{"compound": "Ni3Ru7", "space_group": "No. 38", "system": "biaxial ε∥ = -0.8%, (100) plane", "method": "DFT (PBE)", "DOS within ~0.2 eV of EF [states/eV per atom]": 1.144, "strain energy [meV/atom]": 3.137, "mean in-plane normal stress in the tension-positive convention [GPa]": -4.695}
{"compound": "Au2ClI", "space_group": "No. 38", "method": "DFT-LDA", "DOS within ~0.2 eV of EF [states/eV per atom]": 0.158, "average Fermi velocity [10⁵ m/s]": 4.766}
{"compound": "WMoS6", "space_group": "No. 99", "method": "DFT (PBEsol)", "DOS within ~0.2 eV of EF [states/eV per atom]": 0.260}
{"compound": "NiCoFe", "space_group": "No. 156", "method": "r2SCAN meta-GGA", "DOS within ~0.2 eV of EF [states/eV per atom]": 0.986, "average Fermi velocity [10⁵ m/s]": 2.994, "spin polarization around the Fermi energy [%]": -72.41, "largest on-site spin moment [Bohr magnetons]": 2.844}
{"compound": "TiW4", "space_group": "C2/m", "method": "DFT (PBE)", "DOS within ~0.2 eV of EF [states/eV per atom]": 0.618}
{"compound": "Ga5N2P2As", "space_group": "No. 160", "system": "-1% uniaxial strain parallel to [0001]", "method": "DFT (PBE)", "DOS within ~0.2 eV of EF [states/eV per atom]": 0.065, "strain energy [meV/atom]": 1.038, "uniaxial normal stress (compression negative) [GPa]": -1.768}
{"compound": "RuFe", "space_group": "No. 221", "method": "DFT-LDA", "remark": "not the ground state", "DOS within ~0.2 eV of EF [states/eV per atom]": 1.250, "average Fermi velocity [10⁵ m/s]": 4.326, "spin polarization around the Fermi energy [%]": -31.50, "largest on-site spin moment [Bohr magnetons]": 2.157}
{"compound": "GaRu", "space_group": "No. 221", "system": "with the lattice vectors of RuSi", "method": "DFT (PBEsol)", "DOS within ~0.2 eV of EF [states/eV per atom]": 0.778, "average Fermi velocity [10⁵ m/s]": 5.344, "G_VRH [GPa]": 138.8, "Hill-averaged Young's modulus [GPa]": 365.5, "elastic stiffness coefficient c11 [GPa]": 462.6, "elastic stiffness coefficient c12 [GPa]": 266.3}
{"compound": "CdI2-type FeBr2", "space_group": "P-3m1", "method": "r2SCAN+rVV10", "DOS within ~0.2 eV of EF [states/eV per atom]": 0.812, "average Fermi velocity [10⁵ m/s]": 1.587, "spin polarization around the Fermi energy [%]": -100, "largest on-site spin moment [Bohr magnetons]": 3.577, "experiment": "ordered moment = 4.2 μB (for Fe, 4.2 K)"}
{"compound": "IrNi", "space_group": "No. 221", "system": "external pressure of 1.5 GPa", "method": "DFT (PBEsol)", "DOS within ~0.2 eV of EF [states/eV per atom]": 1.154, "average Fermi velocity [10⁵ m/s]": 4.060, "elastic stiffness coefficient c11 [GPa]": 312.0, "elastic stiffness coefficient c12 [GPa]": 320.8, "elastic stiffness coefficient c44 [GPa]": 227.1}
{"compound": "CrSe2", "space_group": "P-3m1", "method": "rev-vdW-DF2", "DOS within ~0.2 eV of EF [states/eV per atom]": 0.577, "average Fermi velocity [10⁵ m/s]": 3.705, "spin polarization around the Fermi energy [%]": 70.64, "largest on-site spin moment [Bohr magnetons]": 2.478}
{"compound": "AgTa2", "space_group": "No. 140", "method": "DFT-LDA", "DOS within ~0.2 eV of EF [states/eV per atom]": 0.803}
{"compound": "CuI", "space_group": "No. 225", "method": "DFT-LDA", "remark": "doubtful", "DOS within ~0.2 eV of EF [states/eV per atom]": 0.228}
{"compound": "ReWS4", "space_group": "No. 187", "method": "r2SCAN+rVV10", "DOS within ~0.2 eV of EF [states/eV per atom]": 0.614}
{"compound": "B2 AlSc", "system": "biaxial ε∥ = +4.5%, (111) plane", "method": "DFT (PBEsol)", "DOS within ~0.2 eV of EF [states/eV per atom]": 0.483, "average Fermi velocity [10⁵ m/s]": 4.456, "strain energy [meV/atom]": 46.10, "mean in-plane normal stress in the tension-positive convention [GPa]": 8.073}
{"compound": "BiCo2CuO4", "space_group": "No. 12", "method": "DFT (PBEsol)", "remark": "doubtful", "DOS within ~0.2 eV of EF [states/eV per atom]": 0.357}
{"compound": "Ge2SbGaTe5", "space_group": "No. 156", "method": "optB88-vdW", "DOS within ~0.2 eV of EF [states/eV per atom]": 0.323}
{"compound": "AlCrTiC", "space_group": "No. 164", "method": "DFT (PBEsol)", "DOS within ~0.2 eV of EF [states/eV per atom]": 0.475}
{"compound": "Zr2MgN3Br", "space_group": "No. 123", "method": "optB86b-vdW", "DOS within ~0.2 eV of EF [states/eV per atom]": 0.178}
{"compound": "TiCsOSe", "space_group": "No. 25", "method": "DFT (PBEsol)", "DOS within ~0.2 eV of EF [states/eV per atom]": 0.488, "average Fermi velocity [10⁵ m/s]": 1.893, "spin polarization around the Fermi energy [%]": 91.37, "largest on-site spin moment [Bohr magnetons]": 0.544}
{"compound": "ZrHfBa2Te6", "space_group": "No. 164", "system": "external pressure of 3 GPa", "method": "DFT (PBE)", "DOS within ~0.2 eV of EF [states/eV per atom]": 0.387}
{"compound": "Hg5Ca", "space_group": "No. 191", "method": "RPBE", "DOS within ~0.2 eV of EF [states/eV per atom]": 0.369}
{"compound": "W2MoSi6", "space_group": "C2/m", "system": "+1.5% biaxial strain in the (001) plane", "method": "DFT (PBEsol)", "DOS within ~0.2 eV of EF [states/eV per atom]": 0.101, "strain energy [meV/atom]": 9.671, "mean in-plane normal stress in the tension-positive convention [GPa]": 7.543}
{"compound": "FeCrB7C", "space_group": "Pm", "method": "r2SCAN meta-GGA", "DOS within ~0.2 eV of EF [states/eV per atom]": 0.330}